Calculated properties

crystal	symmetry	case	theory	remark	result
interstitial O near the interface of Hf0.5Zr0.5O2/SiO2 on Si(001)	-	0.9 Å into the amorphous SiO2 from interface 1, the upper (001) face of Si against SiO2, bonded to 2 Si at charge +1, bonded to 2 Si at charge -2, Fermi level at the VBM of Si, against O2 molecules	DFT (r2SCAN)	one site in one model; the defect moves or rebonds away from this site; not converged with the cell's size; its depth differs with its charge; not checked against measurements	formation energy (charge -2) -2.54 eV
[Zr(OH)4(H2O)2](aq) + C6H15NO3 ⇌ [Zr(C6H12NO3)(OH)(H2O)](aq) + 4 H2O	-	ligand, in any protonation state: triethanolamine	PBE0-D3(BJ)/SMD//B3LYP-D4 with 12 explicit outer waters	not checked against measurements, and ωB97M-V/SMD's mean absolute error on binding constants is 2.5 log units	log10 of the equilibrium constant at 25 °C 7.0
bare bixbyite In2O3(111)	-	surface In atom (bonded to 5 O, and to Cl of the adsorbate; 0.8 Å below the adsorbate-free surface's top heavy atom; one of 2 alike) beside reacted SiH2Cl2 (split into ClH2Si (on O) and Cl (on In)), coverage 0.56 per nm²	HSE06 ΔSCF on r²SCAN+rVV10 geometries	its lab check passed, but had no case like this; its calibration, in a metal, may not carry over; other products may be lower	core-level In 3d5/2 binding energy (from the vacuum level of the adsorbate-free surface, calibrated to one measured line) 449.33 eV
a Si dangling bond (backed by three O) near the interface of SiO2 on Si0.75Ge0.25(110) strained to Si	-	4.3 Å into the amorphous SiO2 from interface 2, total charge 0, reaction: Si• + HCl → Si-Cl + H	hybrid DFT (HSE06)	one path at one site in one model; an end point may not be fully relaxed; a higher saddle may be missing; not checked against measurements	forward barrier 0.73 eV; reverse barrier 1.59 eV
amorphous In-Ga-Zn-O (In:Ga:Zn = 4:1:1)	-	O atom (neighbours Ga at 1.83 Å (which has 4 O), In at 2.05 Å (5 O), In at 2.14 Å (5 O); 2.46 Å from the defect) at an O vacancy holding one H (charge +1; as H on metal; the missing O was bonded to 2 In and 1 Ga; nearest metals Ga at 1.7 Å, In at 2.4 Å, In at 2.6 Å, In at 3.3 Å and In at 3.6 Å)	DFT (r2SCAN)	not checked against measurements; a learned potential made the glass; without the cell's charged background, about 0.2 eV higher per unit of positive charge; with the core hole its sign may differ	initial-state O 1s binding-energy shift (relative to its element's mean in the defect-free film) 0.43 eV; initial-state O 1s binding-energy shift (relative to the same atom without the defect) 0.51 eV
amorphous In-Ga-Zn oxide (In:Ga:Zn = 1:3:6)	-	O atom (bonded to 1 Ga and 3 Zn; 3.39 Å from the defect) at an O vacancy holding one H (charge +1; as H on metal; the missing O was bonded to 4 Zn; nearest metals Zn at 2.0 Å, Zn at 2.0 Å, Zn at 2.9 Å, Zn at 2.9 Å and Zn at 3.3 Å)	HSE06 on r²SCAN geometries	such values missed their lab check; a learned potential made the glass	quadrupole coupling C_Q of ¹⁷O 3.19 MHz
near-interface N_O in an a-HfO2/a-In3GaZn2O8 stack	-	mixed Ga/Hf/Zn coordination (1/1/1), 0.5 Å inside a-In3GaZn2O8 from interface 1	hybrid DFT (HSE06)	one site in one model; this method missed its lab check	isotropic N-14 hyperfine coupling of the atom with the most spin (charge state 0) 27.3 MHz
ScPtGa	Pnma	-	TASK	not checked against measurements	ballistic conductance per area (across the (111) plane) 0.563 ×10¹⁵ S/m²; ballistic conductance per area (mean over all planes) 0.541 ×10¹⁵ S/m²
Hf0.5Zr0.5O2 in the polar orthorhombic Pca2_1 structure with Se substituted on 3.12% of the anion sites	-	zero stress, single Hf16Zr16O62Se2 SQS, homogeneous polarization switching via the tetragonal phase	DFT (LDA)	not checked against measurements; the tetragonal structure is distorted	switching barrier 101.7 meV per formula unit; energy of the reversed state relative to the start, with the dopants left in place 5.2 meV per formula unit; spontaneous polarization (half the charge switched along c) 64.3 μC/cm²
reactant complex of the gas-phase reaction MoO2(acac)2 + cyclo[NHSiH2NHSiH2] → MoO(cyclo[NSiH2NHSiH2])(acac)2(OH)	-	singlet; second reactant: a molecular model of a silazane ring of two Si; surface modeled: silicon nitride; acac: acetylacetonate	ωB97M-V//ωB97X-D3(BJ)	not checked against measurements; a structure keeps a stray imaginary mode	enthalpy at 298 K relative to the separated reactants -32.4 kJ/mol
pristine tantalum (110) substrate	-	surface Ta atom (bonded to 10 Ta, and to Cl of the adsorbate; 0.1 Å above the adsorbate-free surface's top heavy atom; one of 8 alike) beside reacted WCl5 (split into ClW (on Ta) and 4 × Cl (on Ta)), surface coverage 0.81 nm⁻²	PBEsol ΔSCF on r²SCAN+rVV10 geometries	its lab check passed, but had no case like this; other products may be lower	core-level Ta 4f7/2 binding energy (from the Fermi level, calibrated to one measured line) 22.03 eV; core-level Ta 4f7/2 binding-energy shift (relative to the substrate's own line) 0.46 eV
α-PdCl2, (110) surface	-	reaction Pd* + 2 Cl* + 2 HBr(g) → Pd vacancy + PdBr2(g) + 2 HCl(g) at a top Pd atom (originally bonded to 4 Cl), surface unit cell of 1.55 nm²	rev-vdW-DF2//r²SCAN+rVV10	r2SCAN+rVV10 missed its lab check on which materials etch; another spin state is close in energy	overall reaction energy per atom removed 4.03 eV
gaseous SO(OH)2	-	name: sulfurous acid	G0W0@ωB97X-D3(BJ)//ωB97X-D3(BJ)	-	binding energy of occupied level 1 (counted from the highest, with levels of like energy grouped) 11.2 eV; binding energy of occupied level 2 (counted from the highest, with levels of like energy grouped) 12.1 eV; binding energy of occupied level 3 (counted from the highest, with levels of like energy grouped) 13.2 eV; binding energy of occupied level 4 (counted from the highest, with levels of like energy grouped) 13.8 eV; binding energy of occupied level 5 (counted from the highest, with levels of like energy grouped) 14.4 eV; binding energy of occupied level 6 (counted from the highest, with levels of like energy grouped) 16.3 eV
interstitial O near the a-Al2O3/a-In3GaZn2O8 interface	-	d = 0.3 Å into a-Al2O3 (interface 1), coordination 3 Al for charge 0 and 3 Al + 1 In for charge -2	hybrid DFT (HSE06)	one site in one model; shallow levels aren't counted; the defect moves or rebonds away from this site	stable charge with the Fermi level at the VBM of amorphous In3GaZn2O8 0.00 e; stable charge with the Fermi level at the CBM of amorphous In3GaZn2O8 -2 e
[Mn(C4H4O6)(H2O)4]+ in aqueous media	-	octahedral, quintet, ligand bound by 1 alcohol O and 1 carboxyl O, protonated at alcohol O and carboxyl O; ligand, in any protonation state: L-tartrate	B3LYP-D4/C-PCM with no outer waters	-	bond length from Mn to the ligand's alcohol O 1.815 Å; bond length from Mn to the ligand's carboxyl O 1.923 Å; shortest bond length from Mn to water 2.030 Å; longest bond length from Mn to water 2.251 Å
CH3NH2 on Pt(111)	-	-	rev-vdW-DF2	-	shortest bond from adsorbate N to surface Pt 2.12 Å; C-H bond length within the adsorbate 1.10 Å; C-N bond length within the adsorbate 1.48 Å; N-H bond length within the adsorbate 1.03 Å
clean (100) surface of germanium with p(2×2) ordering of buckled dimers	-	C atom (bonded to 3 H and S) of intact adsorbed MeSH, surface coverage 0.78 nm⁻²	r²SCAN+rVV10	-	bond length C-H 1.09 Å; bond length C-S 1.81 Å; height above the adsorbate-free surface's top heavy atom 1.5 Å
P42/nmc-phase ZrO2 whose cation sites are 12.5% Y and whose O sites are 3.12% vacant, the vacancies compensating the dopant	-	lattice-matched to the polar phase's (001) plane under -2% biaxial strain, own minimum-energy orientation, cation disorder from a single Zr28Y4O62 SQS	HSE06 on r²SCAN+rVV10 geometries	not checked against measurements	calculated band gap (counting any defect levels) 5.53 eV
argutite (GeO2)	-	antimony at the germanium position neighboring silicon at the germanium position, C2v-symmetric defect, net charge +1	HSE06 at r²SCAN's lattice	-	mean distance from Si to 4 O neighbours (for the defect's Si) 1.784 Å
SiO2 on the polar planes of SiC (4H polytype)	-	C atom (bonded to 1 H at 1.08 Å and 3 Si at 1.89 to 2.13 Å; 3.1 Å from the defect's centre; 0.5 Å into the amorphous SiO2 from the interface at the Si face (0001) of 4H-SiC) at interstitial H (charge -1; 0.6 Å into the amorphous SiO2 from the interface at the Si face (0001) of 4H-SiC) in a stack	PBEsol ΔSCF on HSE06 geometries	atoms' shifts narrowly missed their lab check; one small model of the interface; atoms move off their sites; includes this model's interface dipole	core-level C 1s binding-energy shift (relative to the mean line inside the 4H-SiC without the defect) -1.31 eV; initial-state part of the C 1s shift (relative to the mean line inside the 4H-SiC without the defect) -1.22 eV; final-state (screening) part of the C 1s shift (relative to the mean line inside the 4H-SiC without the defect) -0.09 eV
metathesis reaction SiH2F2 + AlH3 → SiH3F + AlH2F in the gas phase	-	-	PW6B95-D3(BJ)//ωB97X-D3(BJ)	not checked against measurements	activation enthalpy at 298 K (from separated reactants, singlet path) -18.6 kJ/mol
uncoated RuO2(110) substrate	-	ordered monolayer of the alcohol C12H26O (R-OH → RO* + H*, R = dodecyl, H* on a surface anion), surface density 3.4 molecules per nm², 2 in each cell	rev-vdW-DF2	not checked against measurements; r2SCAN+rVV10's magnetism here may be an artefact; without spin, though the layer may be magnetic	reaction energy per molecule (from the uncoated surface and the gas, negative if favourable) -2.58 eV; reaction energy per area (from the uncoated surface and the gas, negative if favourable) -8.8 eV/nm²
Al(C2H5)3 adsorbed on Al-terminated Al3Ta(110) precovered with 8.6 CH3O per nm²	-	1.4 nm² cell	r²SCAN+rVV10//rev-vdW-DF2	the same calculation in rev-vdW-DF2 missed its lab check on clean surfaces; the layer has a lower arrangement that the search missed	adsorption energy (negative if bound) -0.68 eV
hydroxylated anatase TiO2(001), with 4.7 terminal OH per nm²	-	C atom (in C2H6Ga; bonded to 3 H and Ga; one of 2 alike) of the adsorbed product of the step O-H* + GaMe3 → O-GaMe2* + CH4, coverage 0.78 per nm²	r²SCAN ΔSCF on r²SCAN+rVV10 geometries	its lab check passed, but had no case like this; the real surface's full reconstruction is left out; the product may have lower forms	core-level C 1s binding energy (from the vacuum level of the adsorbate-free surface, calibrated to one measured line) 288.64 eV
TiAl	P4/mmm	L1_0, shear on (110) along [1-10] with the remaining stress components relaxed to zero	DFT (r2SCAN)	run without spin, though a magnetic state lies lower at the highest stress	true shear stress (at 21% shear strain) 7.68 GPa; true shear stress (at 22.5% shear strain) 7.78 GPa; true shear stress (at 24.5% shear strain) 7.64 GPa; true shear stress (at 28% shear strain) 5.55 GPa
amorphous Ga-Zn oxide (Ga:Zn = 1:5)	-	Zn atom (bonded to 4 O at 1.87 to 2.08 Å), defect-free, quenched sample 4	r²SCAN with semicore states	such values missed their lab check; a learned potential made the glass	quadrupole coupling C_Q of ⁶⁷Zn -28.0 MHz
silicon oxycarbide (amorphous, 9 at% C, 0 at% H, model formula Si42C10O64)	-	reaction Si-O + CH3OH → Si-OCH3 + H-O of one molecule with one Si-O bond, product structure from scission of a representative 1.63 Å bond in a 134° Si–O–Si bridge, target Si originally bound to 4 O, departing O to 2 Si	r²SCAN+rVV10	the glass is a bond-switching model	distance from the attacked Si to the leaving O 2.16 Å; distance from the attacked Si to the molecule's O 1.65 Å; distance from the molecule's O to the transferred H 2.50 Å; distance from the leaving O to the transferred H 0.98 Å
a 6-atom Pd cluster on bare wurtzite ZnO(10-10)	-	lowest form found, unreacted with the surface	DFT (PBEsol)	the same calculation in r2SCAN+rVV10 missed its lab check	binding energy per atom against isolated adatoms (positive if bound) 1.05 eV; energy to detach one atom as an isolated adatom 1.40 eV; energy per atom relative to the bulk metal 1.32 eV; binding energy per atom against free atoms (positive if bound) 3.12 eV; energy to split into adsorbed clusters of 4 and 2 atoms 2.18 eV; energy to split into adsorbed clusters of 3 and 3 atoms 2.07 eV
SiH2I2 on Si-terminated TaSi2(10-12) with a preadsorbed N(CH3)2 density of 3.9 × 10¹⁴ cm⁻²	-	1.53 nm² surface supercell	RPBE//rev-vdW-DF2	the same calculation in rev-vdW-DF2 missed its lab check on clean surfaces; an adsorbed state may be short-lived; it may split as it lands	adsorption energy (negative if bound) 0.27 eV
reaction Ir(MeCp)(cod)* → Ir(cyclo[C(CH2)CHCHCHCH])(cod)* + H* on Ir(111) precovered with 5.0 O per nm²	-	1.61 nm² cell, cod: 1,5-cyclooctadiene	harmonic transition-state theory on rev-vdW-DF2	this method missed its lab check on clean surfaces' barriers; any barrier to entering the layer is left out; may be too fast, as any rise to the separated fragments isn't counted	log10 of the reaction probability per collision from the gas (300 °C, if the layer doesn't block it) 0.0
α-cristobalite SiO2(101) with 4.9 Q³ silanols/nm²	-	C atom (bonded to H, O and 2 C) of intact adsorbed GaMe2(OiPr), surface coverage 0.61 nm⁻²	HSE06 ΔSCF on r²SCAN+rVV10 geometries	not checked against measurements	core-level C 1s binding-energy shift (relative to C bonded to H, O and 2 C in gaseous GaMe2(OiPr)) 0.23 eV
initially bare Si(100), with buckled dimers (p(2×2)), then modified (added H: 13.5 per nm²)	-	recoil ejection of H from the surface, kick along the outward normal to the H atom, which has 1 H-Si bond to the surface and is outermost, 1.18 nm² cell at 0 K	DFT (r2SCAN)	this method missed its lab check on differences between elements' cohesive energies	frozen-atom removal energy (to take neutral H far away with every atom frozen) 3.83 eV